First-principles data

Crystal, Case, Theory, Remark, Result
"aqueous conversion of [TeO2(C2H4NO2)2(OH)]⁻ (distorted octahedral, singlet, ligand bound by 2 amine N and 1 carboxyl O) to [TeO(C2H4NO2)2(OH)3]⁻ (octahedral, singlet, ligand bound by 2 amine N)", "balanced by liquid water; ligand, in any protonation state: glycinate", ωB97M-V/SMD//B3LYP-D4 with no outer waters, not checked against measurements, Gibbs energy change under standard-state conditions at 25 °C 7.9 kJ/mol
an N dangling bond (backed by two Si) with Se in place of the N near the interface of SiO2 on Si3N4, 4.4 Å into the amorphous Si3N4 from interface 1, HSE06, one site in one model; the glass itself may hold the carrier; this method missed its lab check, "E(+2/+1) − EV, with EV of amorphous Si3N4 0.59 eV; E(+1/0) − EV, with EV of amorphous Si3N4 0.76 eV"